Compound & Symmetry & System & Functional & Remark & ΔE_sub [eV] \\
\hline
hexagonal WSi2 & P6222 & vanadium atom occupying a Si lattice site, 1 of 18 replaced & vdW-DF-cx & doubtful: it includes the strain energy of another functional's geometry & 0.85 \\
InSbO3 & - & Ge substituting for In in a sheet, 1 in 6 & hybrid DFT (HSE06) & doubtful: it includes the strain energy of another functional's geometry & 2.20 \\
NiAl & I41/amd & Zn atom occupying an Al lattice site, 1 of 18 replaced & DFT (PBEsol) & - & 0.71 \\
La2Ni4GeSb3 & P-4m2 & Si atom occupying a Sb lattice site (4-fold site), 1 of 12 replaced & DFT (PBEsol) & - & -0.46 \\
Zr2Si & I4/mcm & Na substituting for Si, 1 in 8 & MS1 & doubtful: it includes the strain energy of another functional's geometry & 4.99 \\
In3Se4 & R-3m & Be atom occupying an In lattice site (3-fold site), 1 of 12 replaced & r²SCAN+D4 & doubtful & -0.14 \\
TiMoSi & P31m & Hf atom occupying a Ti lattice site, 1 of 9 replaced & DFT (r2SCAN) & - & -0.03 \\
orthorhombic CaTiO3 & Pnma & V substituting for Ti, 1 in 8 & DFT (PBEsol) & - & 2.32 \\